SiH4 [I-43m] (-2.4% biaxial strain in (111), no Poisson relaxation) was studied in rVV10, where its calculated minimum direct band gap equals 6.536 eV.

Within HSE06, Nb2TaSiGe5 [C2] is found to have a calculated band gap Eg of 0.00 eV.

Within r2SCAN, HfZr2Ti2O10 [R3m] (at 15 GPa) is found to have an atomic volume of 9.7 A^3/atom.

TiF3Cl [Pm-3m] was studied in PBEsol, where its ΔHf equals -2.39 eV/atom.